r2SCAN+rVV10 run on clean Si(001) 2×1, reaction GeH3C4H9(g) → GeH2C4H9* + H* (dissociative adsorption) at the two atoms of one dimer (bare Si and bare Si), lateral cell area of 2.36 nm² (remark: this method missed its lab check on barriers) finished: activation energy from the adsorbed state = 0.31 eV, TS energy vs. separated reactants = -0.54 eV, energy barrier of the reverse step = 2.16 eV
RPBE//r2SCAN+rVV10 run on α-quartz SiO2(0001) with 9.7 geminal silanols per nm², etch step (*O)2SiF(OH) + HCl(g) → (*O)2SiClF + H2O(g) (HCl replacing OH), 1.44 nm² cell (remark: r2SCAN+rVV10 missed its lab check on barriers) finished: activation energy from the adsorbed state = 1.48 eV, E_TS (relative to separated reactants) = 1.47 eV, energy barrier for the back reaction from the adsorbed product complex = 0.95 eV, maximum energy increase from any state to any later state along the reaction path, counting desorption = 1.51 eV